First-principles data

crystal, system, functional, remark, mean nearest-neighbor distance of B [Å], shortest nearest-neighbor distance of B [Å], longest nearest-neighbor distance of B [Å], displacement of B from the lattice site [Å], mean nearest-neighbor distance of the replaced atom in the undoped host [Å], mean linear lattice strain if the cell were freed [%]
"B-doped InGaZnO4 (R3m, 6.25% of In sites, 7.7×10²⁰ cm⁻³)", "Ga and Zn segregated into different layers, q = 0 dopants in a periodic supercell, cell fixed at the host r2SCAN lattice, dopant site 3m", DFT (r2SCAN), "not checked against measurements; another form is close in energy, and other methods may prefer it", 2.216, 1.419, 3.012, 0.99, 2.188, -0.123